First-principles data

compound, symmetry, method, result
MoPt2, Immm, r2SCAN, states at the Fermi level per eV per atom of its element (Mo 4d) 0.95; states at the Fermi level per eV per atom of its element (Pt 5d) 0.34
La₆SbAs₃Te₂, "C2/m, No. 12", r²SCAN+rVV10, states at the Fermi level per eV per atom of its element (La 5d) 0.57; states at the Fermi level per eV per atom of its element (La 4f) 0.079; states at the Fermi level per eV per atom of its element (Sb 5s) 0.002; states at the Fermi level per eV per atom of its element (Sb 5p) 0.096; states at the Fermi level per eV per atom of its element (As 4s) 0.002; states at the Fermi level per eV per atom of its element (As 4p) 0.062
ScMgIn₂, "P4/mmm, No. 123", r2SCAN, states at the Fermi level per eV per atom of its element (Sc 3d) 0.66; states at the Fermi level per eV per atom of its element (In 5s) 0.027; states at the Fermi level per eV per atom of its element (In 5p) 0.19
LaCo₂SnSb, "P4/nmm, No. 129", r2SCAN, states at the Fermi level per eV per atom of its element (Sb 5p) 0.25
Hf₃Pd₂PtGa₃, "P-6, No. 174", r2SCAN, states at the Fermi level per eV per atom of its element (Hf 5d) 0.61; states at the Fermi level per eV per atom of its element (Pd 4d) 0.14; states at the Fermi level per eV per atom of its element (Pt 5d) 0.17; states at the Fermi level per eV per atom of its element (Ga 4s) 0.023; states at the Fermi level per eV per atom of its element (Ga 4p) 0.20
La₂Pd₂Ag₃, "C2/m, No. 12", r2SCAN, states at the Fermi level per eV per atom of its element (La 5d) 0.66; states at the Fermi level per eV per atom of its element (La 4f) 0.073; states at the Fermi level per eV per atom of its element (Pd 4d) 0.12; states at the Fermi level per eV per atom of its element (Ag 4d) 0.032
SrPt₃Au₂, "P6/mmm, No. 191", r2SCAN, states at the Fermi level per eV per atom of its element (Sr 4d) 0.084; states at the Fermi level per eV per atom of its element (Pt 5d) 0.70; states at the Fermi level per eV per atom of its element (Au 5d) 0.20
Y₅ZrRu₆, "Immm, No. 71", r2SCAN, states at the Fermi level per eV per atom of its element (Y 4d) 0.35; states at the Fermi level per eV per atom of its element (Zr 4d) 0.40; states at the Fermi level per eV per atom of its element (Ru 4d) 0.45